Calculated properties

formula; theory; remark; nickel-nitrogen distance in the activated complex (bond being broken) [angstrom]; Bader charge on the adsorbate in the transition state (net) [e]; ΔE_ZPE‡ for the forward reaction [eV]
fragmentation of Ni(CH3N(CH3)CH2CHN(CH3)CH3)Cl2 into NiCl2 and CH3N(CH3)CH2CHN(CH3)CH3 (all adsorbed) on the aluminum-terminated (100) facet of NiAl; rev-vdW-DF2; "the saddle has no imaginary mode on a rigid slab; an earlier saddle may be higher"; 2.50; -3.09; -0.05